Calculated properties

monoclinic Li₄CuOsO₆ (#5) / r²SCAN / effective DOS Nv (T = 300 K): 2.6e+20 cm^-3 / E(VB) − E(VB−1) in the spin channel of the valence-band maximum: 0.08 eV / depth of the opposite-spin valence-band top below the VBM: 0.70 eV
triclinic Cu₂MnBr₈ (#2) / r2SCAN+U+rVV10 shifted to the HSE06 gap / calculated blueshift of the absorption onset from the bandgap: 0.03 eV / direct absorption onset at α = 10 μm⁻¹: 1.63 eV / direct-transition absorption coefficient α(589 nm): 15 per μm / ideal solar cell efficiency for a 0.5 μm thick absorber with direct absorption only: 30.8 %